Simulation summary

aminated monoclinic HfO2(001), with 3.8 bridging NH2 and 3.8 bridging OH per nm², F atom (bonded to B; accepting an H bond from N, accepting an H bond from O) of intact adsorbed BF3, coverage 0.95 per nm² by r²SCAN on r²SCAN+rVV10 geometries (remark: the surface is metastable, as it has a lower form) → Bader charge of F (ground state) -0.84 e, Bader charge of F (with the core hole, counting its charge) -0.03 e, adsorbate's gain of Bader electrons with the core hole (which overstates the charge transfer) 0.15